First-principles data

Mn2CoAl (#216), (110) biaxial strain, ε = +1.5% | r2SCAN+rVV10 (remark: doubtful: the run may have ended in a false, metastable or unconverged electronic or spin state) | volume 13 Å³/atom
Hf2InC (#160) | DFT (r2SCAN) | volume 18 Å³/atom
Co4Al4SiGe (#12) | hybrid DFT (HSE06) | volume 13 Å³/atom
SrCo2Sn2 (#139) | SevenNet-0 (machine-learned potential) (remark: doubtful: it relaxed to a cell whose proportions differ from the given one's by over 8%) | volume 21 Å³/atom
InGaAl2Sb4 (#115), at 1 GPa | PET-OMAD-S+D3(BJ) (machine-learned potential) | volume 29 Å³/atom
Mg2CdZnO4 (#38) | DFT (LDA) | volume 12 Å³/atom
LuAg2 (#139) | rVV10 | volume 21 Å³/atom
W2IrNi (#123) | revTPSS | volume 14 Å³/atom
BaPd2P4 (#139) | DFT-PBEsol | volume 19 Å³/atom
Br3F (#36), at 6 GPa | rVV10 | volume 22 Å³/atom
MgV2S2O4 (C2/m) | DFT (LDA) | volume 15 Å³/atom
YNi4Cu (#216) | DFT (LDA) | volume 13 Å³/atom